{"compound": "tetragonal LuNi2Ge2", "space_group": "I4/mmm", "system": "(111) single crystal, in-plane transport perpendicular to [1-10], fully diffuse surface scattering (p = 0)", "method": "r²SCAN + a Boltzmann size-effect model", "remark": "not checked against measurements; its bulk resistivity comes from a calculation that missed its lab check", "square-wire resistivity at 295 K (5 nm wide) [μΩ cm]": 31.2, "square-wire resistivity at 295 K (10 nm wide) [μΩ cm]": 23.9, "square-wire resistivity at 295 K (20 nm wide) [μΩ cm]": 20.2}
{"compound": "SiHI2 adsorbed on the (110) facet of Mo3Si with Si as the terminating layer", "method": "RPBE//rev-vdW-DF2", "remark": "the same calculation in rev-vdW-DF2 missed its lab check; some starts fell apart, so it may be short-lived", "formation energy (against HI(g), SiH4(g) and H2(g)) [eV]": -2.11}
{"compound": "Ru(0001) (clean surface)", "system": "tetrakis(dimethylamido)hafnium adsorbed on a full inhibitor layer of aniline (bound by aniline → C6H6N* + ½ H2; 1.9 per nm²), at a gas pressure of 10 Pa, in a 1.57 nm² simulation cell", "method": "transition-state theory on rev-vdW-DF2//r²SCAN+rVV10", "remark": "not checked against measurements; with estimated vibrations", "log10 of the equilibrium fractional coverage by the intact molecule, ignoring reactions (250 °C)": -10.1}
{"compound": "amorphous In-Ga oxide (In:Ga = 3:1)", "system": "O atom (bonded to 2 In and 1 Ga at 1.84 to 2.11 Å), defect-free, quenched sample 4", "method": "r2SCAN meta-GGA", "remark": "such values missed their lab check; a learned potential made the glass", "quadrupole coupling C_Q of ¹⁷O [MHz]": 4.64, "field-gradient asymmetry η": 0.27}